Compound  Symmetry  Case  Method  Energy above the competing-phase mixture (RPBE) [meV per atom]
filled beta-Mn-type Mo₃Re₂C  -  compare: mixture  RPBE against the same mixture relaxed again  75
Ba₃Ga₃N₅  C2/c  compare: mixture  RPBE against the same mixture relaxed again  1
NbNiB₃  Cmcm  compare: mixture  RPBE against the same mixture relaxed again  29
TiW₃  Fm3̄m  compare: mixture  RPBE against the same mixture relaxed again  29
CaZrGe₂O₇  C2  compare: mixture  RPBE against the same mixture relaxed again  -55
NaLi6Au5  Immm  compare: mixture  RPBE against the same mixture relaxed again  14
lutetium tungstate  Pbcn  compare: mixture  RPBE against the same mixture relaxed again  -165
calcium scandate  Pnma  compare: mixture  RPBE against the same mixture relaxed again  4
Ba(BF₄)F  Pmn2₁  compare: mixture  RPBE against the same mixture relaxed again  8
Sr2Ag6In  P-3m1  compare: mixture  RPBE against the same mixture relaxed again  28
Li₃BaAg  P2₁/m  compare: mixture  RPBE against the same mixture relaxed again  25
Zr₂V₂C₃  C2/m  compare: mixture  RPBE against the same mixture relaxed again  -7
CaIrCu  Imma  compare: mixture  RPBE against the same mixture relaxed again  2
ZrTaN  P4/nmm  compare: mixture  RPBE against the same mixture relaxed again  25
Cu₂InO₄  I4₁/a  compare: mixture  RPBE against the same mixture relaxed again  45
HfTe3  P21/m  compare: mixture  RPBE against the same mixture relaxed again  56
Sc6GeS5  C2/m  compare: mixture  RPBE against the same mixture relaxed again  8
RuVTe₃  P2₁/m  compare: mixture  RPBE against the same mixture relaxed again  49
InSb₂Te₄  R3̄m  compare: mixture  RPBE against the same mixture relaxed again  51
La₂Ni₂Ge  Immm  compare: mixture  RPBE against the same mixture relaxed again  18
A15 Nb3Ga  Pm-3n  compare: mixture  RPBE against the same mixture relaxed again  36
Zr₃Si  P4₂/n  compare: mixture  RPBE against the same mixture relaxed again  15